First-principles data

| compound | symmetry | theory | mean atomic volume [Å³ per atom] |
|---|---|---|---|
| ClMgNiP | I-4m2, tetragonal | MACE-MPA-0 (machine-learned potential) | 18.3 |
| indium aluminum nitride (InAl3N4) | P3m1, trigonal | revPBE+D3(BJ) | 11.6 |